We ran B2GP-PLYP-D3(BJ)//ωB97X-D3(BJ) on the loss of O⁻ from ClO3 on gas-phase electron attachment to leave neutral ClO2 (remark: not checked against measurements) and found that its Eth (thermochemical, 0 K) is 0.03 eV. We ran PBE0-D3(BJ)//ωB97X-D3(BJ) on the gas-phase dissociative electron attachment e⁻ + SiH3(iPr) → SiH3⁻ + iPr (remark: not checked against measurements) and found that its Eth (thermochemical, 0 K) is 1.92 eV. We ran r2SCAN-D4//ωB97X-D3(BJ) on the gas-phase dissociative ionization e⁻ + SiPh(OMe) → Si(OMe) + Ph⁺ + 2 e⁻ (remark: not checked against measurements) and found that its Eth (thermochemical, 0 K) is 11.67 eV. We ran PBE0-D3(BJ)//ωB97X-D3(BJ) on the Cr⁺ + PF3⁻ ion-pair channel in electron collisions with gas-phase Cr(PF3) (remark: not checked against measurements) and found that its Eth (thermochemical, 0 K) is 7.38 eV. We ran r2SCAN-D4//ωB97X-D3(BJ) on the gas-phase dissociative ionization e⁻ + TaF3(OH) → TaF2(OH)⁺ + F + 2 e⁻ (remark: not checked against measurements) and found that its Eth (thermochemical, 0 K) is 13.31 eV. When the gas-phase dissociative ionization e⁻ + AsMe2Ph → AsMe2 + Ph⁺ + 2 e⁻ is calculated with ωB97M-V//ωB97X-D3(BJ) (remark: not checked against measurements), the Eth (thermochemical, 0 K) is 11.30 eV. When the gas-phase ion-pair formation e⁻ + TiCl3(NEt2) → TiCl3⁻ + NEt2⁺ (rearranged) + e⁻ is calculated with r2SCAN-D4//ωB97X-D3(BJ) (remark: not checked against measurements), the Eth (thermochemical, 0 K) is 6.60 eV. When Br⁻ formation from gaseous InBrI by electron-induced ion-pair dissociation, leaving InI⁺ is calculated with r2SCAN-D4//ωB97X-D3(BJ) (remark: not checked against measurements), the Eth (thermochemical, 0 K) is 7.15 eV.